Simulation summary

## CoNi2Ga6 (space group P-3m1), neutral He interstitial, 36-atom cell
hybrid DFT (HSE06) results
remark: doubtful: the cell's symmetry or starting geometry may have kept it from a lower structure
density of electronic states g(E) within roughly 0.4 eV on either side of the Fermi level: 0.332 states/eV per atom

## Ba3BiO (space group Pm-3m), In substituting for Bi, 1 in 8
vdW-DF3-opt2 results
remark: doubtful
density of electronic states g(E) within roughly 0.4 eV on either side of the Fermi level: 0.556 states/eV per atom

## HfTa2WC4 (space group R3m)
AM05 results
density of electronic states g(E) within roughly 0.4 eV on either side of the Fermi level: 0.308 states/eV per atom

## BiIn2Se4 (space group Imma), Sb incorporated on the Se sublattice (next to 1 Bi and 3 In), 1 of 16 replaced
hybrid DFT (HSE06) results
density of electronic states g(E) within roughly 0.4 eV on either side of the Fermi level: 0.189 states/eV per atom

## As3La2Pd4Te (space group C222), Sn incorporated on the As sublattice (5-fold site), 1 of 9 replaced
hybrid DFT (HSE06) results
density of electronic states g(E) within roughly 0.4 eV on either side of the Fermi level: 0.352 states/eV per atom

## In5Sn3 (space group P4/mmm), Pb incorporated on the Sn sublattice (site 1 of 2), x_Pb = 8.33%
r²SCAN+SOC results
remark: doubtful
density of electronic states g(E) within roughly 0.4 eV on either side of the Fermi level: 0.442 states/eV per atom

## HfSe3Te3Zr2 (space group P3m1), neutral Te monovacancy (site 2 of 3), 36-atom simulation cell
optB88-vdW results
density of electronic states g(E) within roughly 0.4 eV on either side of the Fermi level: 0.345 states/eV per atom

## Ba4Br2PdPt (space group P2/m), neutral antisite Pd on the Br sublattice (site 2 of 2), 32-atom simulation cell
hybrid DFT (HSE06) results
density of electronic states g(E) within roughly 0.4 eV on either side of the Fermi level: 0.453 states/eV per atom